DFT results

Compound, Case, Functional, Remark, Result
amorphous In-Ga-Zn oxide (In:Ga:Zn = 5:1:6), "Zn atom (neighbours O at 1.91, 1.95 and 2.04 Å; H at 1.60 Å; nearest metal In at 2.86 Å; 1.6 Å from the defect) at an O vacancy holding one H (charge -1; as H on metal; the missing O was bonded to 3 In and 1 Zn; nearest metals Zn at 1.7 Å, In at 1.9 Å, In at 2.7 Å, Zn at 3.1 Å and In at 3.2 Å)", LAK ΔSCF on r²SCAN geometries, "not checked against measurements; a learned potential made the glass; metals trap two of the electrons, and in HSE06 such forms are almost never as stable as charge +1; without the cell's charged background, about 0.2 eV higher per unit of positive charge", ΔBE(Zn 2p) relative to the Zn mean in the defect-free film 0.42 eV
amorphous Al2O3 film on amorphous InGaZn4O7, Zn atom (bonded to 3 O at 1.86 to 1.93 Å; 2.6 Å from the defect's centre; 1.1 Å into the amorphous InGaZn4O7 from the interface) at an O vacancy (charge +2; 2.2 Å into the amorphous InGaZn4O7 from the interface) in a stack, HSE06 ΔSCF, atoms' shifts narrowly missed their lab check; one small model of the interface, Zn 2p binding energy shift relative to the average inside the defect-free amorphous InGaZn4O7 1.63 eV